Simulation summary

Formula & Case & Method & Remark & Principal ²³Na hyperfine coupling constant (smallest in magnitude) [MHz] & Principal component of the sodium-23 hyperfine interaction with the second-largest magnitude [MHz] & ²³Na HFC principal value A$_i$ (largest in magnitude) [MHz] \\
\hline
alpha-quartz SiO$_2$ & complex formed by Ga on the Si site and an interstitial Na atom, charge +1, spin 1/2, about C1 symmetry, nucleus: Na with 6 O at 2.18 to 2.58 Å, part of the defect, 3.47 Å from the atom with the most spin & hybrid DFT (HSE06) & HSE06, which gave the structure, may spread the hole too far; the isotropic part lacks core polarization & -0.36 & -0.47 & 0.77 \\
wurtzite ZnO & complex formed by Li on the Zn site and Na on the Zn site, charge -1, spin 1/2, about C1 symmetry, nucleus: Na with 4 O at 2.15 to 2.28 Å, part of the defect, 2.28 Å from the atom with the most spin & hybrid DFT (HSE06) & the isotropic part lacks core polarization & -5.89 & -5.95 & 13.6 \\